Pt5In4Al2 (space group P3m1) / r2SCAN / volume: 17.7 Å³/atom
FeCr2Se4 (space group C2/m) / r2SCAN+rVV10 / formation energy: -0.69 eV/atom
CsScSiO4 (space group F-43m, #216) / r2SCAN / formation energy: -3.12 eV/atom
K3CuS2 (space group Ibam, #72) / HSEsol / net magnetic moment: 0.00 μB/atom